Simulation summary

When the (110) surface of Hf-Zr-Au-Ag compound HfZrAuAg (P4mm) (4.9 Å film) is calculated with r2SCAN+SOC, the workfunction is 4.15 eV.
We ran LDA on the (10-10) surface of Mo-Zn compound Mo2Zn (P-3m1) (15.3 Å film) and found that its workfunction is 4.36 eV.
When the (001) surface of RhSb2 (P21/c) (9.0 Å film) is calculated with HSE06, the workfunction is 4.62 eV.
When the (10-10) surface of Zr-Co-Al compound Zr2Co3Al (P6_3/mmc) (8.7 Å film) is calculated with HSE06, the workfunction is 3.74 eV.
We ran r2SCAN+rVV10 on the (10-10) surface of BaLa2Se3 (barium lanthanum selenide) (P-3m1) (7.5 Å film) and found that its workfunction is 3.34 eV.
When the (10-10) surface of Pt-Ni-Al compound PtNi2Al3 (P-3m1) (3.6 Å film) is calculated with HISS (remark: doubtful), the workfunction is 4.29 eV.
When the (010) surface of BaSr4Ca8 (C2/m) (8.5 Å film) is calculated with HSE06, the workfunction is 2.62 eV.
When the (101) surface of Hf-Ti-Rh compound Hf5TiRh4 (P4/mmm) (9.6 Å film) is calculated with PBEsol, the workfunction is 4.22 eV.
We ran r2SCAN on the (100) surface of SrLa4Pt4 (I4/m) (9.5 Å film) and found that its workfunction is 2.92 eV.
When the (110) surface of Ca-Rh-Pd compound Ca5RhPd4 (P4/mmm) (9.9 Å film) is calculated with rev-vdW-DF2, the workfunction is 3.33 eV.
We ran PBEsol on a (010)-oriented film of TaMoSi (tantalum molybdenum silicide) (about 12 Å thick ({100} on the underlying tetragonal axes), with Nb for the outermost Ta) and found that its workfunction is 3.89 eV.
We ran SOGGA on a two-dimensional (2D) nanosheet of TaSnPtS6 (tantalum tin platinum sulfide) (Cm) (2 layers) and found that its workfunction is 5.21 eV.
When the (010) surface of TiAl (Pmma) (17.4 Å film) is calculated with LDA, the workfunction is 4.15 eV.
When a (0001) film of IrZn2Ge (about 8 Å thick (on the ordered crystal's own axes)) is calculated with LDA, the workfunction is 4.19 eV.
When the (110) surface of Ti-Fe-Zn compound Ti4FeZn (P4/mmm) (10.4 Å film) is calculated with HISS, the workfunction is 4.32 eV.
When a two-dimensional (2D) nanosheet of AgBrCl (P2_1/m) (1 layer) is calculated with rVV10, the workfunction is 6.72 eV.
We ran TM on the (001) surface of AgTeF6 (Fm-3m) (8.6 Å film) and found that its workfunction is 6.48 eV.
We ran LDA on a (100)-oriented film of Ag-Al compound AgAl (about 9 Å thick ({110} on the underlying cubic axes), with Ga for the outermost Al) and found that its workfunction is 4.33 eV.
When a (11-20)-oriented film of CuCoS2 (copper cobalt sulfide) (about 12 Å thick (on the ordered crystal's own axes), with Cd for the outermost Co) is calculated with HSE06 (remark: doubtful: this k-mesh is coarse for a metal), the workfunction is 5.35 eV.
When a (110)-oriented film of Eu-In compound EuIn4 (about 9 Å thick, with Mg for the outermost In) is calculated with HSE06, the workfunction is 3.23 eV.
We ran LDA on the (111) surface of TaH2 (Fm-3m) (10.4 Å film) and found that its workfunction is 4.45 eV.
We ran r2SCAN on the (001) surface of CaIrP (P213) (9.2 Å film) and found that its workfunction is 3.89 eV.
We ran PBEsol on the (10-10) surface of Y-Rh-Ga-Al compound YRh4Ga2Al (R-3m) (6.2 Å film) and found that its workfunction is 4.01 eV.
When the (11-20) surface of Sc2Ag2C (scandium silver carbide) (R-3m) (9.7 Å film) is calculated with PBEsol, the workfunction is 3.12 eV.